Simulation summary

Compound & Theory & Remark & Standard electrode potential vs SHE [V] \\
\hline
the aqueous half-reaction [VOCl2(OH)(H2O)2] + H⁺ + e⁻ ⇌ [VOCl2(H2O)3] & ωB97M-V/SMD//B3LYP-D4 with no outer waters & this method missed its lab check; the method's mean absolute error on like measurements is 0.49 V & 1.50 \\